Q: What does MGGAC give for Ni$_3$Ir$_4$Fe$_2$ (C2/m) (remark: not the ground state)?
A: The calculated E$_{gap}$ is 0.00 eV.

Q: What does BEEF-vdW give for Hf$_3$Pb$_2$CaO$_9$ (Cmmm)?
A: The calculated E$_g$ (direct) is 3.220 eV.

Q: What does HSE06+D3 give for C6H14N4O4S2 (P-1) (at 1 GPa)?
A: The calculated E$_g$ (direct) is 3.695 eV.

Q: What does r²SCAN give for Ga$_6$Cs (Pm$\bar{3}$m)?
A: The electronic density of states near the Fermi level (within about 0.2 eV) is 0.392 states/eV per atom.